Formula; Symmetry; Theory; Remark; Energy of mixing ΔE_mix (reference states: MgGeO3 and MgSnO3, both in space group Cmcm) [meV atom⁻¹]
Mg2SnGeO6; C2/m, monoclinic; MACE-MPA-0+D3(BJ) (machine-learned potential); doubtful: the cell and its end members may not have kept one structure; 7.775